DFT results

We ran HSE06 ΔSCF on r2SCAN+rVV10 geometries on a surface Zn atom (bonded to 3 O, and to C of the adsorbate; 0.2 Å above the adsorbate-free surface's top heavy atom) beside the adsorbed product of the step ZnEt2 → ZnEt* + Et* on pristine wurtzite ZnO(10-10) (adsorbed at a surface density of 0.75 × 10¹⁴ per cm²) (remark: its lab check passed, but had no case like this; its calibration, in a metal, may not carry over; the product may have lower forms) and found that its E<sub>B</sub>(Zn 2p3/2) (adsorbate-free surface E<sub>vac</sub> = 0, calibrated to one experimental line) is 1025.93 eV.